Relaxed structures from a DFT study of an adlayer of tmeda on Al-terminated Ni2Al3(10-11)

They can include metastable forms and reference structures, such as a clean host or a free molecule. Learned potentials proposed many of the starting structures, and made any amorphous part.

A slab (Al96C18H48N6Ni48), relaxed in rev-vdW-DF2 with the first 80 atoms held:
216
Lattice="14.4624 0 0 -5.5086 13.3723 0 0 0 30" pbc="T T F"
Al 3.022 0.398 6
Al 11.372 2.069 6
Al 5.26 3.741 6
Al -0.852 5.412 6
Al 7.498 7.084 6
Al 1.386 8.755 6
Al 9.737 10.427 6
Al 3.625 12.099 6
Al 5.679 1.039 6.107
Al 8.526 1.554 6.054
Al -0.432 2.711 6.107
Al 2.414 3.226 6.054
Al 7.918 4.382 6.107
Al 10.764 4.897 6.054
Al 1.806 6.054 6.107
Al 4.652 6.569 6.054
Al 10.156 7.725 6.107
Al -1.46 8.24 6.054
Al 4.044 9.397 6.107
Al 6.891 9.912 6.054
Al -2.068 11.068 6.107
Al 0.779 11.583 6.054
Al 6.283 12.74 6.107
Al -5.333 13.255 6.054
Ni 1.365 1.507 7.418
Ni 9.716 3.178 7.418
Ni 3.604 4.85 7.418
Ni -2.508 6.521 7.418
Ni 5.842 8.193 7.418
Ni -0.27 9.864 7.418
Ni 8.081 11.536 7.418
Ni 1.969 13.207 7.418
Ni 10.133 0.478 7.528
Ni 4.022 2.149 7.528
Ni 12.372 3.821 7.528
Ni 6.26 5.492 7.528
Ni 0.148 7.164 7.528
Ni 8.498 8.835 7.528
Ni 2.386 10.507 7.528
Ni -3.725 12.178 7.528
Al 5.819 0.945 8.839
Al -0.292 2.617 8.839
Al 8.058 4.288 8.839
Al 1.946 5.96 8.839
Al 10.296 7.631 8.839
Al 4.184 9.303 8.839
Al -1.928 10.974 8.839
Al 6.423 12.646 8.839
Al 2.973 0.43 8.892
Al 8.477 1.587 8.946
Al 11.324 2.102 8.892
Al 2.365 3.258 8.946
Al 5.212 3.773 8.892
Al 10.716 4.929 8.946
Al -0.9 5.445 8.892
Al 4.604 6.601 8.946
Al 7.45 7.116 8.892
Al -1.508 8.273 8.946
Al 1.338 8.788 8.892
Al 6.843 9.944 8.946
Al 9.689 10.459 8.892
Al 0.73 11.616 8.946
Al 3.577 12.131 8.892
Al -5.381 13.287 8.946
Ni 10.275 0.383 10.257
Ni 4.163 2.054 10.257
Ni 12.514 3.726 10.257
Ni 6.402 5.397 10.257
Ni 0.29 7.069 10.257
Ni 8.64 8.74 10.257
Ni 2.529 10.412 10.257
Ni -3.583 12.083 10.257
Ni 12.932 1.025 10.366
Ni 6.82 2.696 10.366
Ni 0.708 4.368 10.366
Ni 9.058 6.04 10.366
Ni 2.946 7.711 10.366
Ni -3.166 9.383 10.366
Ni 5.185 11.054 10.366
Ni -0.927 12.726 10.366
Al 10.845 4.859 11.638
Al -1.396 8.193 11.616
Al 6.96 9.866 11.627
Al 0.834 11.531 11.621
Al -5.253 13.202 11.644
Al 5.775 0.969 11.741
Al 8.618 1.491 11.677
Al 11.284 2.156 11.729
Al -0.299 2.616 11.7
Al 2.514 3.17 11.694
Al 8.037 4.312 11.723
Al 1.939 5.961 11.699
Al 4.736 6.498 11.698
Al 7.394 7.15 11.735
Al 4.152 9.333 11.733
Al 3.508 12.151 11.727
Al 6.372 12.68 11.741
Al 2.932 0.461 11.772
Al 5.17 3.803 11.76
Al -0.926 5.466 11.788
Al 10.251 7.671 11.758
Al 1.294 8.808 11.781
Al 9.642 10.489 11.755
Al -1.982 11.004 11.753
Ni 13.117 0.858 13.22
Ni 7.012 2.575 13.199
Ni 0.883 4.227 13.21
Ni 9.261 5.934 13.239
Ni 3.115 7.619 13.19
Ni 5.404 10.945 13.217
Ni -0.752 12.591 13.238
Ni 1.302 1.599 13.312
Ni 9.601 3.193 13.286
Ni 3.503 4.919 13.332
Ni -2.6 6.554 13.26
Ni 5.719 8.21 13.308
Ni -2.961 9.246 13.27
Ni -0.361 9.945 13.262
Ni 7.993 11.592 13.252
Ni 1.9 13.309 13.279
Al -1.079 7.986 14.297
Al 1.128 11.402 14.331
Al 11.329 1.965 14.363
Al -0.581 2.748 14.402
Al 5.29 3.765 14.417
Al 11.047 4.651 14.394
Al 1.655 6.153 14.391
Al 7.471 7.022 14.381
Al 7.205 9.672 14.359
Al 9.747 10.397 14.419
Al 3.698 12.159 14.36
Al -5 13.042 14.403
Al 3.065 0.428 14.454
Al 5.619 1.103 14.509
Al 7.861 4.424 14.47
Al -0.859 5.359 14.507
Al 1.432 8.79 14.495
Al 3.987 9.494 14.492
Al 10.188 7.715 14.625
Al -2.1 11.083 14.62
Al 6.3 12.729 14.624
Al 8.715 1.405 14.655
Al 2.625 3.126 14.651
Al 4.728 6.477 14.668
H -1.637 8.743 16.529
H 2.169 5.406 16.679
H 0.213 10.356 16.795
H 10.831 1.668 16.87
H 0.8 2.039 16.938
H 0.369 3.777 16.889
H 4.804 4.45 16.866
H 10.235 9.714 16.866
H 5.803 10.575 16.876
N -1.861 10.786 16.915
H 7.568 10.909 16.876
H -0.211 12.1 16.882
H 4.261 12.383 16.881
N 6.329 12.623 16.916
N 8.762 1.423 16.984
H 7.503 3.123 17.031
N 2.447 3.356 16.961
H 9.255 3.479 17.007
N 4.502 6.508 16.988
H -2.034 6.751 17.042
N 10.495 7.657 16.97
H 12.799 1.136 17.14
H 6.563 6.087 17.141
H 8.821 6.383 17.119
H 2.549 7.365 17.125
H 6.147 7.824 17.095
H 8.367 13.094 17.13
H 11.063 5.636 17.156
H 8.45 8.128 17.166
H 3.887 8.511 17.232
H 2.325 12.89 17.183
H 6.74 0.913 17.251
H 4.365 2.506 17.339
C 1.052 3.035 17.331
C -2.122 9.37 17.302
C -0.457 11.095 17.261
C 6.596 11.218 17.293
H -3.765 11.642 17.34
H 3.003 1.387 17.405
C 8.484 2.809 17.418
C 2.709 4.757 17.396
C -3.6 9.015 17.45
H -2.386 12.743 17.434
C 12.904 0.098 17.488
C 10.128 1.082 17.489
C 4.186 5.136 17.476
C 11.426 6.626 17.471
C 5.848 6.845 17.496
C 9.154 7.356 17.508
C 3.557 7.506 17.537
C 4.985 12.966 17.477
C 7.729 0.542 17.566
C 3.324 2.403 17.671
C -2.72 11.724 17.667
H -1.59 9.164 18.252
H 0.934 3.041 18.433
H 2.232 4.906 18.385
H -0.317 11.071 18.36
H 6.615 11.109 18.396
H 10.204 1.464 18.526
H 8.488 2.878 18.525
H 4.533 5.056 18.526
H 10.564 9.101 18.515
H 4.95 12.575 18.513
H 12.885 0.06 18.595
H 11.478 6.655 18.578
H 5.844 6.875 18.604
H 9.181 7.33 18.617
H 3.533 7.445 18.643
H 7.789 0.545 18.673
H 3.242 2.544 18.767
H -2.633 11.545 18.756

A slab (Al96C18H48N6Ni48), relaxed in rev-vdW-DF2 with the first 80 atoms held:
216
Lattice="14.4624 0 0 -5.5086 13.3723 0 0 0 30" pbc="T T F"
Al 3.022 0.398 6
Al 11.372 2.069 6
Al 5.26 3.741 6
Al -0.852 5.412 6
Al 7.498 7.084 6
Al 1.386 8.755 6
Al 9.737 10.427 6
Al 3.625 12.099 6
Al 5.679 1.039 6.107
Al 8.526 1.554 6.054
Al -0.432 2.711 6.107
Al 2.414 3.226 6.054
Al 7.918 4.382 6.107
Al 10.764 4.897 6.054
Al 1.806 6.054 6.107
Al 4.652 6.569 6.054
Al 10.156 7.725 6.107
Al -1.46 8.24 6.054
Al 4.044 9.397 6.107
Al 6.891 9.912 6.054
Al -2.068 11.068 6.107
Al 0.779 11.583 6.054
Al 6.283 12.74 6.107
Al -5.333 13.255 6.054
Ni 1.365 1.507 7.418
Ni 9.716 3.178 7.418
Ni 3.604 4.85 7.418
Ni -2.508 6.521 7.418
Ni 5.842 8.193 7.418
Ni -0.27 9.864 7.418
Ni 8.081 11.536 7.418
Ni 1.969 13.207 7.418
Ni 10.133 0.478 7.528
Ni 4.022 2.149 7.528
Ni 12.372 3.821 7.528
Ni 6.26 5.492 7.528
Ni 0.148 7.164 7.528
Ni 8.498 8.835 7.528
Ni 2.386 10.507 7.528
Ni -3.725 12.178 7.528
Al 5.819 0.945 8.839
Al -0.292 2.617 8.839
Al 8.058 4.288 8.839
Al 1.946 5.96 8.839
Al 10.296 7.631 8.839
Al 4.184 9.303 8.839
Al -1.928 10.974 8.839
Al 6.423 12.646 8.839
Al 2.973 0.43 8.892
Al 8.477 1.587 8.946
Al 11.324 2.102 8.892
Al 2.365 3.258 8.946
Al 5.212 3.773 8.892
Al 10.716 4.929 8.946
Al -0.9 5.445 8.892
Al 4.604 6.601 8.946
Al 7.45 7.116 8.892
Al -1.508 8.273 8.946
Al 1.338 8.788 8.892
Al 6.843 9.944 8.946
Al 9.689 10.459 8.892
Al 0.73 11.616 8.946
Al 3.577 12.131 8.892
Al -5.381 13.287 8.946
Ni 10.275 0.383 10.257
Ni 4.163 2.054 10.257
Ni 12.514 3.726 10.257
Ni 6.402 5.397 10.257
Ni 0.29 7.069 10.257
Ni 8.64 8.74 10.257
Ni 2.529 10.412 10.257
Ni -3.583 12.083 10.257
Ni 12.932 1.025 10.366
Ni 6.82 2.696 10.366
Ni 0.708 4.368 10.366
Ni 9.058 6.04 10.366
Ni 2.946 7.711 10.366
Ni -3.166 9.383 10.366
Ni 5.185 11.054 10.366
Ni -0.927 12.726 10.366
Al 8.578 1.497 11.635
Al 2.488 3.159 11.644
Al -1.381 8.198 11.625
Al -5.261 13.221 11.619
Al 11.258 2.115 11.733
Al 5.158 3.809 11.745
Al 8.025 4.306 11.723
Al 10.858 4.824 11.674
Al -0.938 5.496 11.73
Al 1.934 5.962 11.692
Al 4.758 6.522 11.685
Al 10.271 7.646 11.704
Al 1.291 8.82 11.746
Al 4.169 9.313 11.706
Al 6.979 9.844 11.702
Al -1.929 10.998 11.703
Al 0.865 11.535 11.703
Al 6.402 12.667 11.724
Al 2.94 0.437 11.804
Al 5.771 0.97 11.77
Al -0.347 2.649 11.751
Al 7.412 7.144 11.762
Al 9.642 10.503 11.75
Al 3.534 12.158 11.796
Ni 13.155 0.907 13.228
Ni 7.003 2.578 13.227
Ni 0.888 4.214 13.211
Ni 9.259 5.917 13.177
Ni 3.12 7.578 13.183
Ni -2.997 9.263 13.16
Ni 5.338 10.956 13.19
Ni 1.286 1.572 13.28
Ni 9.643 3.263 13.286
Ni 3.53 4.97 13.291
Ni -2.618 6.538 13.275
Ni 5.755 8.263 13.332
Ni -0.376 9.936 13.28
Ni 7.943 11.558 13.328
Ni -0.725 12.626 13.315
Ni 1.834 13.243 13.365
Al -4.959 12.975 14.315
Al 8.876 1.337 14.354
Al 11.442 2.125 14.369
Al 2.737 3.065 14.401
Al 5.302 3.831 14.399
Al -0.886 5.324 14.365
Al 1.647 6.117 14.398
Al 7.54 7.11 14.422
Al 10.112 7.75 14.448
Al -1.182 8.014 14.359
Al 1.39 8.737 14.403
Al 3.921 9.46 14.412
Al 9.662 10.307 14.411
Al -2.264 11.163 14.404
Al 3.068 0.446 14.521
Al 7.868 4.471 14.465
Al 3.596 12.058 14.503
Al 6.162 12.843 14.46
Al 5.664 1.149 14.646
Al -0.424 2.708 14.624
Al 10.969 4.748 14.641
Al 4.854 6.495 14.647
Al 0.955 11.364 14.649
Al 6.961 9.825 14.678
H 4.485 8.811 16.681
H 13.489 0.542 16.813
H 7.996 2.007 16.816
H 6.763 3.29 16.807
H -1.392 10.229 16.79
H 0.801 0.824 16.855
H 11.995 2.393 16.875
N -0.392 2.573 16.897
H -1.323 5.015 16.856
H 2.62 7.239 16.863
H 7.079 7.767 16.875
H -0.083 9.014 16.882
H -0.849 12.541 16.872
H 1.879 13.152 16.863
N 6.013 1.32 17.008
N 11.065 4.836 16.978
H 2.988 5.495 16.969
H 9.866 6.578 17.014
N 4.681 6.754 16.977
H 11.629 6.876 16.959
N 6.846 9.836 16.991
N 0.56 11.025 17.028
H 1.66 2.974 17.116
H 0.629 4.423 17.149
H 8.904 9.352 17.139
H 4.928 10.762 17.123
H 8.545 11.097 17.1
H 10.079 2.971 17.223
H 6.305 11.859 17.238
C -0.17 1.154 17.255
C 7.046 2.333 17.268
H 4.445 2.686 17.297
H 9.032 4.407 17.262
C 3.273 6.492 17.339
C -0.44 9.974 17.284
H 5.147 4.767 17.447
H 6.56 5.829 17.358
C 10.843 6.238 17.391
C 4.996 8.145 17.406
H 2.13 9.675 17.357
C 6.542 0.041 17.523
H 3.974 0.999 17.522
C 12.74 2.954 17.467
C 0.702 3.377 17.48
C 12.42 4.453 17.479
C 6.485 8.475 17.483
C 8.209 10.127 17.494
C 5.938 10.867 17.541
H 2.598 11.371 17.542
C 0.003 12.295 17.531
C 10.006 4.006 17.583
C 4.779 1.722 17.708
C 5.516 5.771 17.695
C 1.795 10.649 17.741
H -0.174 1.029 18.356
H 7.193 2.46 18.361
H 3.14 6.532 18.44
H 4.524 8.318 18.394
H -0.616 9.879 18.375
H 6.948 0.202 18.543
H 12.7 2.564 18.503
H -1.951 4.835 18.515
H 10.863 6.325 18.496
H 6.831 8.388 18.533
H 0.682 3.324 18.586
H 8.205 10.153 18.601
H 5.909 10.809 18.648
H -0.398 12.142 18.555
H 10.068 4.03 18.689
H 4.963 1.816 18.797
H 5.447 5.927 18.79
H 1.608 10.58 18.832

A slab (Al96C18H48N6Ni48), relaxed in rev-vdW-DF2 with the first 80 atoms held:
216
Lattice="14.4624 0 0 -5.5086 13.3723 0 0 0 30" pbc="T T F"
Al 3.022 0.398 6
Al 11.372 2.069 6
Al 5.26 3.741 6
Al -0.852 5.412 6
Al 7.498 7.084 6
Al 1.386 8.755 6
Al 9.737 10.427 6
Al 3.625 12.099 6
Al 5.679 1.039 6.107
Al 8.526 1.554 6.054
Al -0.432 2.711 6.107
Al 2.414 3.226 6.054
Al 7.918 4.382 6.107
Al 10.764 4.897 6.054
Al 1.806 6.054 6.107
Al 4.652 6.569 6.054
Al 10.156 7.725 6.107
Al -1.46 8.24 6.054
Al 4.044 9.397 6.107
Al 6.891 9.912 6.054
Al -2.068 11.068 6.107
Al 0.779 11.583 6.054
Al 6.283 12.74 6.107
Al -5.333 13.255 6.054
Ni 1.365 1.507 7.418
Ni 9.716 3.178 7.418
Ni 3.604 4.85 7.418
Ni -2.508 6.521 7.418
Ni 5.842 8.193 7.418
Ni -0.27 9.864 7.418
Ni 8.081 11.536 7.418
Ni 1.969 13.207 7.418
Ni 10.133 0.478 7.528
Ni 4.022 2.149 7.528
Ni 12.372 3.821 7.528
Ni 6.26 5.492 7.528
Ni 0.148 7.164 7.528
Ni 8.498 8.835 7.528
Ni 2.386 10.507 7.528
Ni -3.725 12.178 7.528
Al 5.819 0.945 8.839
Al -0.292 2.617 8.839
Al 8.058 4.288 8.839
Al 1.946 5.96 8.839
Al 10.296 7.631 8.839
Al 4.184 9.303 8.839
Al -1.928 10.974 8.839
Al 6.423 12.646 8.839
Al 2.973 0.43 8.892
Al 8.477 1.587 8.946
Al 11.324 2.102 8.892
Al 2.365 3.258 8.946
Al 5.212 3.773 8.892
Al 10.716 4.929 8.946
Al -0.9 5.445 8.892
Al 4.604 6.601 8.946
Al 7.45 7.116 8.892
Al -1.508 8.273 8.946
Al 1.338 8.788 8.892
Al 6.843 9.944 8.946
Al 9.689 10.459 8.892
Al 0.73 11.616 8.946
Al 3.577 12.131 8.892
Al -5.381 13.287 8.946
Ni 10.275 0.383 10.257
Ni 4.163 2.054 10.257
Ni 12.514 3.726 10.257
Ni 6.402 5.397 10.257
Ni 0.29 7.069 10.257
Ni 8.64 8.74 10.257
Ni 2.529 10.412 10.257
Ni -3.583 12.083 10.257
Ni 12.932 1.025 10.366
Ni 6.82 2.696 10.366
Ni 0.708 4.368 10.366
Ni 9.058 6.04 10.366
Ni 2.946 7.711 10.366
Ni -3.166 9.383 10.366
Ni 5.185 11.054 10.366
Ni -0.927 12.726 10.366
Al 10.85 4.857 11.625
Al 4.727 6.52 11.623
Al -1.398 8.183 11.636
Al -5.258 13.233 11.636
Al 5.804 0.958 11.707
Al 8.61 1.478 11.684
Al 2.492 3.165 11.703
Al 5.165 3.807 11.746
Al 8.049 4.299 11.699
Al 1.93 5.952 11.697
Al 7.396 7.126 11.732
Al 1.271 8.813 11.736
Al 4.133 9.341 11.743
Al 6.987 9.844 11.674
Al 9.645 10.516 11.736
Al -1.955 10.984 11.719
Al 0.875 11.528 11.703
Al 6.415 12.652 11.698
Al 2.932 0.46 11.797
Al 11.274 2.13 11.758
Al -0.334 2.656 11.77
Al -0.916 5.475 11.807
Al 10.247 7.671 11.751
Al 3.538 12.163 11.756
Ni 13.111 0.906 13.225
Ni 7.014 2.582 13.191
Ni 9.283 5.927 13.215
Ni 3.126 7.606 13.157
Ni -2.978 9.231 13.227
Ni 5.371 10.904 13.185
Ni -0.784 12.625 13.184
Ni 9.579 3.19 13.294
Ni 0.881 4.227 13.313
Ni 3.501 4.921 13.276
Ni -2.589 6.582 13.281
Ni 5.79 8.27 13.255
Ni -0.35 9.983 13.324
Ni 7.956 11.566 13.306
Ni 1.865 13.254 13.33
Ni 1.28 1.62 13.364
Al 11.075 4.643 14.342
Al -5.001 13.012 14.348
Al 5.574 1.129 14.414
Al 11.32 2.015 14.424
Al 5.285 3.748 14.404
Al 7.815 4.492 14.409
Al 1.652 6.217 14.39
Al 4.962 6.4 14.358
Al 7.568 7.128 14.367
Al -1.078 8.03 14.369
Al 1.499 8.913 14.38
Al 9.7 10.341 14.373
Al 3.561 11.963 14.405
Al 6.11 12.793 14.39
Al 3.046 0.448 14.507
Al -0.858 5.38 14.528
Al -2.22 11.149 14.453
Al 8.706 1.348 14.636
Al -0.533 2.699 14.646
Al 2.684 3.155 14.646
Al 10.165 7.729 14.624
Al 4.077 9.366 14.558
Al 7.092 9.74 14.642
Al 0.841 11.566 14.689
H 6.404 0.849 16.685
H 14.103 0.211 16.815
H 12.425 0.819 16.779
H 9.718 5.56 16.84
H 2.802 5.799 16.777
H 11.479 5.912 16.846
H 1.42 1.645 16.875
H 7.198 3.15 16.868
H 0.901 4.392 16.884
H 4.438 5.082 16.872
H 8.158 7.325 16.898
N 10.219 7.609 16.901
H 9.167 10.009 16.869
H 2.803 12.173 16.873
N 8.394 1.403 16.982
N -0.54 2.297 17.01
H 8.958 3.432 16.972
N 2.849 3.694 17.036
N 7.102 9.703 16.968
H 5.793 11.36 16.98
N 0.788 11.648 16.984
H 7.537 11.757 16.955
H -2.207 8.09 17.116
H -3.291 9.5 17.126
H 0.232 9.606 17.071
H 1.989 9.906 17.125
H -0.769 13.099 17.131
H 6.212 7.777 17.18
H -1.292 11.417 17.24
C 13.408 0.944 17.258
C 8.131 2.81 17.343
H 12.044 3.19 17.291
C 3.416 5.031 17.276
C 10.504 6.204 17.265
H 5.093 9.148 17.261
C 7.211 0.608 17.409
H 10.419 1.677 17.439
H 4.714 2.792 17.366
C 6.782 11.084 17.379
H 4.419 13.352 17.366
C 0.841 2.319 17.532
C 1.464 3.706 17.543
H -1.056 4.291 17.536
C 8.877 7.928 17.48
C -3.18 8.462 17.472
C 8.474 9.406 17.484
C 1.011 10.267 17.475
C -0.499 12.118 17.543
C 1.929 12.472 17.481
H 3.343 1.692 17.567
C 6.094 8.8 17.562
C 9.613 0.978 17.697
C 13.058 3.264 17.711
C 3.688 2.716 17.754
H 13.335 0.752 18.348
H 6.88 0.983 18.399
H 8.047 2.922 18.444
H 3.435 5.244 18.365
H 10.521 6.084 18.367
H 8.867 7.546 18.52
H 8.531 9.795 18.521
H 6.78 11.176 18.485
H 2.133 12.176 18.529
H 0.849 1.883 18.553
H 1.448 4.134 18.567
H -3.199 8.421 18.579
H 0.978 10.252 18.582
H -0.449 12.16 18.649
H 6.17 8.807 18.668
H 9.447 0.993 18.793
H 3.682 2.925 18.844
H 13.038 3.049 18.799

A slab (Al96C18H48N6Ni48), relaxed in rev-vdW-DF2 with the first 80 atoms held:
216
Lattice="14.4624 0 0 -5.5086 13.3723 0 0 0 30" pbc="T T F"
Al 3.022 0.398 6
Al 11.372 2.069 6
Al 5.26 3.741 6
Al -0.852 5.412 6
Al 7.498 7.084 6
Al 1.386 8.755 6
Al 9.737 10.427 6
Al 3.625 12.099 6
Al 5.679 1.039 6.107
Al 8.526 1.554 6.054
Al -0.432 2.711 6.107
Al 2.414 3.226 6.054
Al 7.918 4.382 6.107
Al 10.764 4.897 6.054
Al 1.806 6.054 6.107
Al 4.652 6.569 6.054
Al 10.156 7.725 6.107
Al -1.46 8.24 6.054
Al 4.044 9.397 6.107
Al 6.891 9.912 6.054
Al -2.068 11.068 6.107
Al 0.779 11.583 6.054
Al 6.283 12.74 6.107
Al -5.333 13.255 6.054
Ni 1.365 1.507 7.418
Ni 9.716 3.178 7.418
Ni 3.604 4.85 7.418
Ni -2.508 6.521 7.418
Ni 5.842 8.193 7.418
Ni -0.27 9.864 7.418
Ni 8.081 11.536 7.418
Ni 1.969 13.207 7.418
Ni 10.133 0.478 7.528
Ni 4.022 2.149 7.528
Ni 12.372 3.821 7.528
Ni 6.26 5.492 7.528
Ni 0.148 7.164 7.528
Ni 8.498 8.835 7.528
Ni 2.386 10.507 7.528
Ni -3.725 12.178 7.528
Al 5.819 0.945 8.839
Al -0.292 2.617 8.839
Al 8.058 4.288 8.839
Al 1.946 5.96 8.839
Al 10.296 7.631 8.839
Al 4.184 9.303 8.839
Al -1.928 10.974 8.839
Al 6.423 12.646 8.839
Al 2.973 0.43 8.892
Al 8.477 1.587 8.946
Al 11.324 2.102 8.892
Al 2.365 3.258 8.946
Al 5.212 3.773 8.892
Al 10.716 4.929 8.946
Al -0.9 5.445 8.892
Al 4.604 6.601 8.946
Al 7.45 7.116 8.892
Al -1.508 8.273 8.946
Al 1.338 8.788 8.892
Al 6.843 9.944 8.946
Al 9.689 10.459 8.892
Al 0.73 11.616 8.946
Al 3.577 12.131 8.892
Al -5.381 13.287 8.946
Ni 10.275 0.383 10.257
Ni 4.163 2.054 10.257
Ni 12.514 3.726 10.257
Ni 6.402 5.397 10.257
Ni 0.29 7.069 10.257
Ni 8.64 8.74 10.257
Ni 2.529 10.412 10.257
Ni -3.583 12.083 10.257
Ni 12.932 1.025 10.366
Ni 6.82 2.696 10.366
Ni 0.708 4.368 10.366
Ni 9.058 6.04 10.366
Ni 2.946 7.711 10.366
Ni -3.166 9.383 10.366
Ni 5.185 11.054 10.366
Ni -0.927 12.726 10.366
Al 2.49 3.19 11.621
Al 10.821 4.839 11.629
Al 4.725 6.508 11.643
Al 0.856 11.543 11.63
Al 5.817 0.97 11.699
Al 8.616 1.511 11.703
Al -0.29 2.617 11.695
Al -0.96 5.449 11.744
Al 7.391 7.154 11.721
Al 10.257 7.651 11.733
Al -1.371 8.159 11.673
Al 1.288 8.839 11.72
Al 4.141 9.321 11.728
Al 6.993 9.865 11.686
Al -1.946 10.983 11.689
Al 3.528 12.171 11.742
Al 6.41 12.659 11.706
Al -5.244 13.186 11.701
Al 2.93 0.469 11.78
Al 11.291 2.127 11.808
Al 5.179 3.784 11.802
Al 8.012 4.313 11.771
Al 1.894 5.994 11.75
Al 9.649 10.487 11.759
Ni 13.1 0.911 13.213
Ni 0.937 4.258 13.233
Ni 9.258 5.908 13.224
Ni 3.131 7.568 13.208
Ni -2.969 9.254 13.175
Ni 5.338 10.929 13.162
Ni -0.776 12.615 13.159
Ni 1.227 1.532 13.328
Ni 7.026 2.601 13.316
Ni 3.529 4.926 13.281
Ni -2.566 6.602 13.282
Ni 5.779 8.311 13.287
Ni -0.392 9.894 13.277
Ni 7.986 11.598 13.33
Ni 1.857 13.28 13.273
Ni 9.587 3.206 13.37
Al 2.781 2.965 14.318
Al 11.151 4.658 14.339
Al 7.575 7.198 14.35
Al 5.493 1.137 14.399
Al -0.605 2.852 14.377
Al -0.762 5.495 14.383
Al 4.989 6.415 14.403
Al 1.382 8.719 14.352
Al 9.719 10.368 14.417
Al -2.184 11.125 14.408
Al 1.009 11.392 14.368
Al 3.6 12.043 14.4
Al 6.145 12.792 14.411
Al 2.968 0.324 14.485
Al 11.33 2.004 14.524
Al 5.311 3.797 14.517
Al 10.155 7.767 14.491
Al 3.957 9.417 14.498
Al 8.696 1.317 14.647
Al 7.911 4.496 14.647
Al 1.821 6.082 14.622
Al -1.238 8.103 14.638
Al 7.003 9.882 14.661
Al -5.186 13.097 14.661
H 7.042 12.653 16.706
H 6.288 0.229 16.797
H 1.27 3.951 16.817
H 10.294 5.262 16.822
H 9.112 6.589 16.778
H 0.938 8.411 16.837
H 13.345 1.562 16.872
H 0.65 1.845 16.913
H 6.878 2.537 16.851
H 9.614 3.073 16.86
H 3.046 4.21 16.857
H -0.205 5.792 16.895
N 1.868 5.97 16.904
H -0.578 10.266 16.913
H 8.955 10.592 16.862
H 2.068 12.364 16.895
N 8.252 0.992 17.042
N 8.286 4.652 17
N -1.137 8.225 16.967
H -2.341 9.962 16.969
N 6.942 10.068 16.987
H 5.388 11.504 17.044
N -5.42 13.189 16.953
H 3.924 6.355 17.121
H 6.362 8.051 17.089
H -2.122 6.362 17.246
H 2.909 7.813 17.15
H 8.126 8.338 17.163
C -0.166 1.228 17.314
C 2.079 4.55 17.26
C 9.352 5.63 17.258
H 6.746 6.048 17.289
H -3.168 7.799 17.275
H 4.865 9.835 17.256
H -3.889 11.761 17.339
C 1.725 13.331 17.294
H 2.135 0.079 17.378
C -1.363 9.634 17.355
C 7.862 12.402 17.408
H 10.305 1.281 17.542
C 7.713 2.275 17.524
C 8.775 3.361 17.518
H 6.246 4.375 17.532
C 0.543 6.358 17.477
C 2.969 6.767 17.484
C 0.221 7.856 17.469
C 7.147 8.701 17.502
C 5.655 10.554 17.52
C 8.084 10.892 17.475
H 4.248 12.976 17.452
C -2.191 7.402 17.592
C 7.065 5.085 17.705
C -4.188 12.768 17.657
C 9.469 0.609 17.778
H 9.492 5.769 18.349
H -0.212 1.342 18.416
H 2.073 4.422 18.361
H 7.561 12.779 18.406
H 1.541 13.239 18.384
H 7.295 2.141 18.545
H 9.183 3.512 18.539
H 0.51 5.982 18.519
H 0.315 8.254 18.499
H -1.346 9.741 18.458
H 8.295 10.596 18.522
H 2.949 6.714 18.591
H 7.102 8.694 18.609
H 5.702 10.666 18.623
H -2.12 7.442 18.698
H 7.26 5.183 18.792
H -4.343 12.802 18.753
H 9.279 0.605 18.871
